{"compound": "a-InGaZnO4", "system": "In atom (bonded to 6 O at 2.08 to 2.38 Å), defect-free, quenched sample 2", "method": "HSE06 on r2SCAN geometries", "remark": "such values missed their lab check, which had only other elements; a learned potential made the glass", "quadrupole coupling C_Q of ¹¹⁵In [MHz]": 196}